First-principles data

Formula, Space group, System, Method, Remark, Result, expt.
BiPtTiO6, C2, -, r2SCAN+rVV10, -, net spin moment 0.00 Bohr magnetons per atom, -
MgAl2SbAsSe4, P3m1, -, r2SCAN+rVV10, -, density 4.27 g cm⁻³; energy above the convex hull of competing phases 30 meV per atom; E_coh per atom 3.75 eV per atom, -
Cu4NiO5, C2/c, -, r2SCAN+U, -, density 6.59 g cm⁻³, -
MgFe2Ni3Sb3, Imm2, -, DFT-r2SCAN, -, "E(lowest collinear) − E(noncollinear) 3.8 meV per magnetic atom; noncollinear stabilization energy with the crystal structure held fixed 0.0 meV per magnetic atom; stabilisation energy of non-coplanar magnetic order with respect to the lowest-energy planar or collinear order 0.0 meV per magnetic atom; energy gain ΔE of the lowest spin order identified, collinear or noncollinear, vs. the candidate's own order 3.8 meV per magnetic atom; spin-spin angle θ_ij of the nearest noncollinear pair 78 deg; net magnetic moment per magnetic atom with unconstrained spin directions 1.65 μ_B", -
Al2SnAs2, Amm2, -, r2SCAN+rVV10, -, N(E_F) 0.11 per eV per atom, -
MnBi2, P-3m1, -, r2SCAN+rVV10, -, net spin moment 0.00 Bohr magnetons per atom, -
NiCoSnO5, P21/c, -, r2SCAN+U+rVV10, -, formation energy per atom -1.37 eV per atom, -
(015) CuZnGaS3 surface, I212121, -, DFT-r2SCAN, may be polar, surface energy σ 0.64 J/m², -
(10-12) AlTi4N3 MAX phase surface, -, -, DFT-r2SCAN, -, WF 3.34 eV, -
MnCo2As, Fm-3m, "double counting: fixed, kelvin: 600", r2SCAN+DMFT at 600 K with a fixed double counting, -, relative DMFT spectral weight of the magnetic ions at the poorer gap edge (taken as 0 for no gap or a gap set by a wide band) 0.00 %, -
LiBa2BrO6, Fm-3m, -, DFT-r2SCAN, -, elastic shear modulus 48 GPa; Young's modulus 122 GPa, -
Ba4Ni2O7, C2/m, -, DFT-r2SCAN, -, largest atomic magnetic moment 0.75 μ_B; net magnetization 0.06 T; energy gain of the FM state over the most stable alternative spin configuration -24.8 meV per magnetic atom, -
(100) PrH3 surface, C2/m, -, DFT-PBEsol, -, surface energy σ 0.91 J/m², -
CoNb3S6, P6322, -, r2SCAN+rVV10, -, formation energy per atom -1.23 eV per atom, -
Hf7Si, P-6m2, -, DFT-r2SCAN, -, net spin moment 0.00 Bohr magnetons per atom, -
Rb3VS4, I-43m, -, DFT-HSE06, -, calculated smallest valence-to-conduction band separation at the same k-point 2.61 eV; calculated band gap with SOC 2.60 eV, -
Li2Be4In5Al5Si8N24, P1, -, DFT-HSE06, -, calculated band gap 4.41 eV, -
(100) Mn2CrO6 surface, P42/mnm, -, DFT-r2SCAN, -, surface energy σ 1.41 J/m², -
cubic SrHfO3, Pm-3m, -, DFT-r2SCAN, -, formation energy per atom -3.61 eV per atom, SrHfO3 (monoclinic): formation enthalpy -1827 kJ/mol
Li2BaI4, I422, -, DFT-r2SCAN, -, formation energy per atom -1.65 eV per atom, -
zinc-blende MnN, -, "double counting: fixed, bands: pbesol, kelvin: 600", PBEsol+DMFT at 600 K with a fixed double counting, -, relative DMFT spectral weight of the magnetic ions at the poorer gap edge (taken as 0 for no gap or a gap set by a wide band) 0.00 %, -
GeSe3S, P-1, -, r2SCAN+rVV10, -, formation energy per atom -0.15 eV per atom, -
SiB2O5, I41/a, -, r2SCAN+rVV10, -, density 2.23 g cm⁻³; energy above the convex hull of competing phases 84 meV per atom; E_coh per atom 6.63 eV per atom, -
PbSn6GeS8, R3, "light: lamp, lifetime: 1, gap: HSE06, bands: semilocal", "HSE06, with r2SCAN's spin-orbit correction", -, calculated band-gap energy (E_g) in the PV cell 1.65 eV, -